Simulation summary

crystal; symmetry; system; functional; remark; result
Hf2N2O; Cmc2_1, no. 36; -; r²SCAN; doubtful; hole conductivity effective mass (directional harmonic mean) 2.016 m0
Hf2TiO6; I4/mmm, no. 139; at p = 4 GPa; GLLB-SC; doubtful; hole conductivity effective mass (directional harmonic mean) 0.713 m0
SnHfSi2O8; C2, no. 5; -; GGA-PBE; doubtful; hole conductivity effective mass (directional harmonic mean) 3.323 m0
Li2TaNbSe6; R3, no. 146; -; GGA-PBEsol; doubtful; hole conductivity effective mass (directional harmonic mean) 0.320 m0
Al8P7As; Cm; -; GLLB-SC; doubtful; hole conductivity effective mass (directional harmonic mean) 0.362 m0
TiSiC2; P3m1, no. 156; -; LDA; doubtful; hole conductivity effective mass (directional harmonic mean) 1.816 m0
SnZnTe2; -; freestanding sheet; r²SCAN; -; hole conductivity effective mass (directional harmonic mean) 0.203 m0
NaYbTe2; R-3m; -; r²SCAN; 4f levels left out; hole conductivity effective mass (directional harmonic mean) 0.333 m0
GeSiO4; P321, no. 150; at p = 9 GPa; BLYP; -; hole conductivity effective mass (directional harmonic mean) 1.843 m0
WMoO6; P4mm, no. 99; -; r²SCAN; doubtful; hole conductivity effective mass (directional harmonic mean) 1.598 m0
Ba2GaTaO6; P4/mmm, no. 123; -; GGA-PBE; doubtful; hole conductivity effective mass (directional harmonic mean) 1.480 m0
Li3P; P6/mmm, no. 191; -; GGA-PBE; -; hole conductivity effective mass (directional harmonic mean) 0.675 m0
Mg5S4Se; R3m, no. 160; -; PBE+D3; -; hole conductivity effective mass (directional harmonic mean) 0.673 m0
MoW3S6Se2; Cm; +0.8% uniaxial strain along [001]; r²SCAN; -; hole conductivity effective mass (directional harmonic mean) 0.663 m0
GaNbC2; P63mc; -; LAK; -; hole conductivity effective mass (directional harmonic mean) 0.752 m0
InGa5Al2S8; P3m1, no. 156; -; r2SCAN+D3(BJ); -; hole conductivity effective mass (directional harmonic mean) 0.674 m0
GeSi5N8; I-4, no. 82; (110) in-plane biaxial strain of +2%; GLLB-SC; doubtful; hole conductivity effective mass (directional harmonic mean) 1.481 m0
Pb9TiO11; P4, no. 75; (001) in-plane biaxial strain of -1.5%; PBE+D3(BJ); -; "hole conductivity effective mass (directional harmonic mean) 1.669 m0; strain energy per atom 2.231 meV atom⁻¹; direction-averaged in-plane stress σip (positive for tension) -1.434 GPa"
In2Ge2O7; Fd-3m, no. 227; +3.6% biaxial (001) strain at constant perpendicular cell length; GGA-PBEsol; doubtful; hole conductivity effective mass (directional harmonic mean) 1.713 m0
β-Hg2MoO4; P2_1/c, no. 14; +1.6% [001] uniaxial strain; rev-vdW-DF2; -; hole conductivity effective mass (directional harmonic mean) 0.802 m0
LiGeH3O3; Pna2_1, no. 33; -; PBE+D3(BJ); -; hole conductivity effective mass (directional harmonic mean) 2.815 m0
GeSi4C7; P-6; +2.25% shear strain between [11-20] and [1-100]; PBE+D3(BJ); doubtful: the gap is so narrow that the bands may be inverted; hole conductivity effective mass (directional harmonic mean) 0.241 m0
GeBi2Sb2Te7; P3m1; -0.8% biaxial strain in the (0001) plane; optB88-vdW; -; "hole conductivity effective mass (directional harmonic mean) 0.105 m0; strain energy per atom 0.878 meV atom⁻¹; direction-averaged in-plane stress σip (positive for tension) -0.516 GPa"
YNbO4; P-4m2; -; GGA-PBEsol; doubtful; hole conductivity effective mass (directional harmonic mean) 1.373 m0
K2RbBiCl6; Fm-3m, no. 225; at p = 3 GPa; GGA-PBEsol; -; hole conductivity effective mass (directional harmonic mean) 0.699 m0
InGa2AlSe4; P3m1, no. 156; (0001) in-plane biaxial strain of -1%; LDA; -; hole conductivity effective mass (directional harmonic mean) 0.271 m0
Ga6AlSb7; Imm2; -; LDA; -; hole conductivity effective mass (directional harmonic mean) 0.050 m0
LiHNb2O6; R3, no. 146; at p = 1.5 GPa; GGA-PBEsol; -; hole conductivity effective mass (directional harmonic mean) 1.701 m0
GaAlO3; R3c, no. 161; (0001) in-plane biaxial strain of -1%; r²SCAN; -; hole conductivity effective mass (directional harmonic mean) 1.461 m0
LaBiGa2O6; R3; -; GGA-PBE; -; "hole conductivity effective mass (directional harmonic mean) 1.808 m0; VRH shear modulus G 63.93 GPa; VRH-averaged elastic modulus E 164.3 GPa; elastic modulus C11 252.5 GPa; elastic modulus C12 119.6 GPa"
MoWSSe3; P3m1; -; rev-vdW-DF2; -; hole conductivity effective mass (directional harmonic mean) 0.914 m0
W2S3Te; Pmc2_1, no. 26; -3.6% [100] uniaxial strain; GGA-PBE; -; hole conductivity effective mass (directional harmonic mean) 1.123 m0